Simulation summary

When VRu3 [P63/mmc] (+1.8% shear strain between [0001] and [11-20]) is calculated with MS1, the electronic density of states near the Fermi level (within about 0.2 eV) is 1.346 states/eV per atom.
When Sr2RuO4 [I4/mmm] (at 15 GPa) is calculated with SOGGA, the electronic density of states near the Fermi level (within about 0.2 eV) is 0.412 states/eV per atom.
When HfSn2 [Cmcm] (sheared by +3% between the [001] and [010] axes) is calculated with LDA, the electronic density of states near the Fermi level (within about 0.2 eV) is 0.386 states/eV per atom.
When Fe3PtNi4 [C2/m] is calculated with PBEsol, the electronic density of states near the Fermi level (within about 0.2 eV) is 0.745 states/eV per atom, the near-E_F spin polarization is -49.54 %, the G_VRH is 97.33 GPa, the Young's modulus (Voigt–Reuss–Hill average) is 254.5 GPa, the maximum site-projected spin moment is 2.788 μB and the Poisson's ratio ν_H in the Hill approximation is 0.307.
When manganese(III) sulfide [R-3c] is calculated with PBEsol, the electronic density of states near the Fermi level (within about 0.2 eV) is 0.552 states/eV per atom and the maximum site-projected spin moment is 2.124 μB.
When HfZrNi2Au [Cmmm] is calculated with PBEsol, the electronic density of states near the Fermi level (within about 0.2 eV) is 0.586 states/eV per atom.
We ran PBEsol on CoAu3In4 [P-3m1] and found that its electronic density of states near the Fermi level (within about 0.2 eV) is 0.536 states/eV per atom.
We ran LDA on Ni3Sn [I4/mmm] and found that its electronic density of states near the Fermi level (within about 0.2 eV) is 0.623 states/eV per atom and its mean magnitude of the group velocity on the Fermi surface is 4.074 10⁵ m/s.
When VMnIrRh [Pmmm] ((001)-plane biaxial strain: +4.5%) is calculated with optB88-vdW (remark: doubtful), the electronic density of states near the Fermi level (within about 0.2 eV) is 0.956 states/eV per atom, the mean magnitude of the group velocity on the Fermi surface is 3.842 10⁵ m/s, the near-E_F spin polarization is -21.67 % and the maximum site-projected spin moment is 2.347 μB.
When YbCo2Ga2 [I4/mmm] ((001)-plane biaxial strain: -1%) is calculated with HSE06, the electronic density of states near the Fermi level (within about 0.2 eV) is 0.541 states/eV per atom.
We ran r2SCAN on Ti2Cr [I4/mmm] ((001)-plane biaxial strain: +1.5%) and found that its electronic density of states near the Fermi level (within about 0.2 eV) is 1.603 states/eV per atom, its mean magnitude of the group velocity on the Fermi surface is 2.499 10⁵ m/s, its ΔE vs. the undeformed cell is 4.383 meV atom⁻¹ and its mean in-plane stress (negative in compression) is 3.421 GPa.
We ran AM05 on Ta3Co2Cu [P4/mmm] and found that its electronic density of states near the Fermi level (within about 0.2 eV) is 0.983 states/eV per atom.
When VFeAs2 [Pmc21] is calculated with optB86b-vdW, the electronic density of states near the Fermi level (within about 0.2 eV) is 0.942 states/eV per atom, the near-E_F spin polarization is 7.94 % and the maximum site-projected spin moment is 1.467 μB.
When LaCoZn [P-62m] is calculated with MS2, the electronic density of states near the Fermi level (within about 0.2 eV) is 0.680 states/eV per atom.
When Au4Ag [I4/m] is calculated with SOGGA, the electronic density of states near the Fermi level (within about 0.2 eV) is 0.273 states/eV per atom.
When Li4Ag3 [I4/mmm] (constrained to the Mg4Ag3 lattice) is calculated with r2SCAN, the electronic density of states near the Fermi level (within about 0.2 eV) is 0.313 states/eV per atom.
When Y4CuAuZn2 [Pmm2] is calculated with r2SCAN, the electronic density of states near the Fermi level (within about 0.2 eV) is 0.633 states/eV per atom.
When La2Cu2PbSn [P-6m2] ((0001)-plane biaxial strain: +0.8%) is calculated with LDA, the electronic density of states near the Fermi level (within about 0.2 eV) is 0.308 states/eV per atom, the ΔE vs. the undeformed cell is 1.420 meV atom⁻¹ and the mean in-plane stress (negative in compression) is 1.126 GPa.
We ran HSE06 on NiAs-type palladium monotelluride and found that its electronic density of states near the Fermi level (within about 0.2 eV) is 0.358 states/eV per atom and its mean magnitude of the group velocity on the Fermi surface is 7.253 10⁵ m/s.
We ran r2SCAN on V2WAl [P42/mmc] and found that its electronic density of states near the Fermi level (within about 0.2 eV) is 1.010 states/eV per atom.
We ran LDA on Sc2AlInTe6 [Cm] and found that its electronic density of states near the Fermi level (within about 0.2 eV) is 0.151 states/eV per atom.
When 1T-palladium diselenide is calculated with LAK (remark: doubtful: it relaxed to a cell whose proportions differ from the given one's by over 8%), the electronic density of states near the Fermi level (within about 0.2 eV) is 0.287 states/eV per atom and the mean magnitude of the group velocity on the Fermi surface is 3.472 10⁵ m/s.
We ran r2SCAN on mercury telluride [P63/mmc] (at a pressure of 2 GPa) (remark: doubtful: it relaxed to a cell whose proportions differ from the given one's by over 8%) and found that its electronic density of states near the Fermi level (within about 0.2 eV) is 0.484 states/eV per atom and its mean magnitude of the group velocity on the Fermi surface is 2.464 10⁵ m/s.
When Nb2AuC [P63/mmc] is calculated with r2SCAN, the electronic density of states near the Fermi level (within about 0.2 eV) is 0.514 states/eV per atom.